At the HSE06 level, CsRbI<sub>2</sub> (R-3m, no. 166) shows a calculated bandgap energy of 4.80 eV.
At the r2SCAN+rVV10 level, BeH2P2O5 (I213) shows a calculated bandgap energy of 7.52 eV.